First-principles data

H-transfer step from adsorbed CH3C(C)CHC(C)CH3 to the Ru(0001) surface, CH3C(C)CHC(C)CH3* → CH3C(C)CHC(C)CH2* + H*; r²SCAN+rVV10//rev-vdW-DF2 (remark: the same calculation in rev-vdW-DF2 missed its lab check); activation energy from the adsorbed reactant: 1.06 eV
gaseous MoF5(NHtBu)⁺, doublet, cation of: (tert-butylamido)pentafluoromolybdenum; ωB97X-D3(BJ) (remark: the ion is at best metastable); Hirshfeld atomic charge of Mo: 1.20 e; least positive Hirshfeld partial charge among the fluorine atoms: -0.14 e; Hirshfeld charge of the most positive fluorine atom: -0.11 e; Hirshfeld charge on the tert-butylamido ligand: 0.45 e; Mo Hirshfeld spin population: 0.01; lowest spin population on an individual fluorine atom from Hirshfeld analysis: -0.01
detachment of (CH3)3CN from the Mo adatom of Mo((CH3)3CN)* on Mo(111), with (CH3)3CN remaining on the surface; r²SCAN+rVV10//rev-vdW-DF2 (remark: the same calculation in rev-vdW-DF2 missed its lab check); activation energy from the adsorbed reactant: 0.93 eV
Nb (space group Im-3m), Ti in solid solution; optB86b-vdW on r²SCAN geometries (remark: the same calculation in r2SCAN missed its lab check on differences between solutes); equilibrium E_a for diffusion via vacancies, from the ground-state site: 3.24 eV